Calculated properties

| crystal | symmetry | system | theory | result |
|---|---|---|---|---|
| Mg4SSe2Te | C222 | C222 order | r²SCAN | cell volume per atom 26.9 Å3/atom |
| monoclinic HfTiSSe2Te | Pm, #6 | - | r2SCAN+D3(BJ) | calculated band gap 0.00 eV |
| orthorhombic YPt2B2 | Fddd, #70 | - | PBEsol | electronic density of states near the Fermi level (within about 0.2 eV) 0.401 states/eV per atom |
| orthorhombic B4BiAsSb2 | Amm2, #38 | (001) in-plane biaxial strain of +1.6% | PET-OMat-S (machine-learned potential) | cell volume per atom 18.3 Å3/atom |
| Y2Sb | P4/nmm | - | r²SCAN | electronic density of states near the Fermi level (within about 0.2 eV) 0.740 states/eV per atom; G_VRH 40.36 GPa; E_VRH 100.4 GPa; elastic stiffness coefficient c11 105.1 GPa; elastic stiffness coefficient c12 44.87 GPa; elastic stiffness coefficient c13 34.61 GPa |
| BaYAlO4 | Imma | - | HSE06 | E_form -3.05 eV atom⁻¹ |
| ullmannite-type IrBiSe | - | uniaxially strained by +0.8% along [111] | MS1 | calculated band gap 0.65 eV |
| orthorhombic BeZnSeTe | Ima2, #46 | - | PBEsol | calculated band gap 1.48 eV |